Within optB88-vdW, a Re_Pb center in tetragonal PbTiO3 in P4mm, no. 99 (1-in-8 replacement) is found to have a total magnetization of the cell of 2.999 μ_B and a largest local magnetic moment (spin contribution) of 2.029 μ_B. Within r2SCAN+rVV10, an As_Se center (site 2 of 4) in trigonal Mo2CrS2Se4 in P3m1, no. 156 (1-in-16 replacement) (remark: doubtful: the moment doesn't fit the electron count, so bands are partly filled on this k-mesh) is found to have a total magnetization of the cell of 8.384 μ_B and a largest local magnetic moment (spin contribution) of 2.397 μ_B. La substituting for Y in Y2MnS4 in I41/amd (1 in 8) was studied in mBEEF, where its total magnetization of the cell equals 20 μ_B and its largest local magnetic moment (spin contribution) equals 4.475 μ_B. A Fe_V center in monoclinic MgV2P2O10 in C2/m, no. 12 (1-in-6 replacement) was studied in r2SCAN+rVV10, where its total magnetization of the cell equals 9 μ_B and its largest local magnetic moment (spin contribution) equals 3.290 μ_B. Within PBEsol, a V_Sc[0] center in cubic Sc2IrCo in Fm-3m, no. 225 (32-atom supercell) (remark: doubtful) is found to have a total magnetization of the cell of 0.000 μ_B. Within r2SCAN+D3(BJ), a neutral Ti vacancy in TiGeO4 in I41md (48-atom cell) (remark: doubtful: the moment doesn't fit the electron count, so bands are partly filled on this k-mesh) is found to have a total magnetization of the cell of 2.942 μ_B and a largest local magnetic moment (spin contribution) of 0.768 μ_B. Mo substituting for Ag (site 1 of 2) in 4H-Ag in P63/mmc (1 in 36) was studied in PBEsol (remark: doubtful), where its total magnetization of the cell equals 1.991 μ_B and its largest local magnetic moment (spin contribution) equals 1.629 μ_B. Within PBEsol, a Zn_In center in monoclinic InTaO4 (Zn doping level: 25%) is found to have a total magnetization of the cell of 1 μ_B and a largest local magnetic moment (spin contribution) of 0.102 μ_B. Within r2SCAN+rVV10, an In_Cu center (site 1 of 2) in triclinic Cu3Nb2O8 in P-1, no. 2 (1-in-6 replacement) (remark: not the ground state) is found to have a total magnetization of the cell of 4 μ_B and a largest local magnetic moment (spin contribution) of 0.669 μ_B. Au substituting for Sc (site 1 of 2) in Y3ScO6 in R-3 (1 in 4) was studied in r2SCAN+rVV10, where its total magnetization of the cell equals 2 μ_B and its largest local magnetic moment (spin contribution) equals 0.900 μ_B. A Se_Ag[0] center in tetragonal LiAgGa2Se4 in I-4, no. 82 (32-atom supercell) was studied in r²SCAN, where its total magnetization of the cell equals 1 μ_B and its largest local magnetic moment (spin contribution) equals 0.415 μ_B. Within N12, a Fe_Ga center in rock-salt GaN (1-in-27 replacement) (remark: doubtful) is found to have a total magnetization of the cell of 1 μ_B and a largest local magnetic moment (spin contribution) of 0.896 μ_B. Within r²SCAN, a V_F[0] center (site 2 of 2) in rhombohedral CsRb2BiF6 in R3, no. 146 (40-atom supercell) is found to have a total magnetization of the cell of 0.999 μ_B and a largest local magnetic moment (spin contribution) of 0.332 μ_B. Within r2SCAN+D3(BJ), a Cl_Se center (site 2 of 2) in orthorhombic Na2PdSe2 in Cmc21, no. 36 (Cl doping level: 12.5%) (remark: doubtful) is found to have a total magnetization of the cell of 0.333 μ_B and a largest local magnetic moment (spin contribution) of 0.105 μ_B. A neutral Fe vacancy in TaRuFeAl in F-43m (32-atom cell) was studied in TASK (remark: doubtful: the moment doesn't fit the electron count, so bands are partly filled on this k-mesh), where its total magnetization of the cell equals 0.593 μ_B and its largest local magnetic moment (spin contribution) equals 1.081 μ_B. Within r2SCAN-L, a V_F[0] center (site 3 of 3) in monoclinic CrF5 in C2/c, no. 15 (36-atom supercell) is found to have a total magnetization of the cell of 7 μ_B and a largest local magnetic moment (spin contribution) of 1.688 μ_B. A V_Ba[0] center (site 1 of 3) in rhombohedral Ba3Mn2CoO9 in R3m, no. 160 (30-atom supercell) was studied in r²SCAN, where its total magnetization of the cell equals 3.999 μ_B and its largest local magnetic moment (spin contribution) equals 2.556 μ_B. A N_O center (site 2 of 5) in monoclinic Y2VO5 in C2/c, no. 15 (1-in-20 replacement) was studied in PBEsol, where its total magnetization of the cell equals 3 μ_B and its largest local magnetic moment (spin contribution) equals 0.696 μ_B. Within r2SCAN+D3(BJ), a V_S[0] center (site 3 of 6) in trigonal HfZrPtS6 in P3m1, no. 156 (36-atom supercell) (remark: doubtful: the moment doesn't fit the electron count, so bands are partly filled on this k-mesh) is found to have a total magnetization of the cell of 1.874 μ_B and a largest local magnetic moment (spin contribution) of 0.237 μ_B. A N_O center (site 2 of 3) in orthorhombic ordered Hf0.25Ti0.75O2 in Immm, no. 71 (1-in-32 replacement) was studied in r²SCAN, where its total magnetization of the cell equals 1 μ_B and its largest local magnetic moment (spin contribution) equals 0.697 μ_B. A V_Zn[0] center (site 1 of 4) in rhombohedral ordered ZnS0.75Te0.25 in R3m, no. 160 (32-atom supercell) was studied in LDA (remark: doubtful), where its total magnetization of the cell equals 0.000 μ_B. Within PBEsol+U, a V_O[0] center (site 3 of 8) in monoclinic Na2Te3Mo3O16 in C2, no. 5 (24-atom supercell) is found to have a total magnetization of the cell of 0.000 μ_B and a largest local magnetic moment (spin contribution) of 0.858 μ_B. Within r²SCAN, a V_Ge[0] center (site 1 of 2) in trigonal ordered Ge1.5Si1.5N4 in P3, no. 143 (28-atom supercell) is found to have a total magnetization of the cell of 4 μ_B. Within r²SCAN, a Sb_Mg center in orthorhombic Mg2PN3 in Cmc21, no. 36 (1-in-16 replacement) is found to have a total magnetization of the cell of 1 μ_B and a largest local magnetic moment (spin contribution) of 0.177 μ_B. Within PBEsol, a Ru_Ta center (site 4 of 4) in orthorhombic BaTa6O16 in Amm2, no. 38 (Ru doping level: 16.7%) (remark: doubtful: the moment doesn't fit the electron count, so bands are partly filled on this k-mesh) is found to have a total magnetization of the cell of 1.4 μ_B and a largest local magnetic moment (spin contribution) of 0.686 μ_B. S substituting for F in rutile MgF2 in P42/mnm (under -1% of biaxial strain in the (001) plane, 1 in 16) was studied in LDA, where its total magnetization of the cell equals 1 μ_B and its largest local magnetic moment (spin contribution) equals 0.756 μ_B. Zn substituting for Au in AuCuF6 in R-3 (1 in 4) was studied in TM (remark: doubtful: a missing or small moment may come from starting with too little spin, or none), where its total magnetization of the cell equals 0.000 μ_B and its largest local magnetic moment (spin contribution) equals 0.000 μ_B. Within SCAN+rVV10, a Nb_Te center in rhombohedral Li2MnTeO6 in R3, no. 146 (1-in-4 replacement) is found to have a total magnetization of the cell of 11 μ_B and a largest local magnetic moment (spin contribution) of 2.698 μ_B. A Se_Br center in cubic LiBr in F-43m, no. 216 (1-in-27 replacement) was studied in LDA, where its total magnetization of the cell equals 1 μ_B and its largest local magnetic moment (spin contribution) equals 0.327 μ_B. Within r2SCAN+rVV10, a V_Cl[0] center (site 3 of 3) in monoclinic RbCrCl3 in C2/c, no. 15 (40-atom supercell) (remark: not the ground state) is found to have a total magnetization of the cell of 33 μ_B and a largest local magnetic moment (spin contribution) of 3.915 μ_B. A neutral Cd vacancy in a sheet of CdCl2 (36-atom cell) was studied in WC, where its total magnetization of the cell equals 2.001 μ_B and its largest local magnetic moment (spin contribution) equals 0.115 μ_B. A Fe_Mn center (8-fold site) in monoclinic VMn2Se3 in Pm, no. 6 (1-in-8 replacement) was studied in PBEsol, where its total magnetization of the cell equals 1.001 μ_B and its largest local magnetic moment (spin contribution) equals 3.796 μ_B.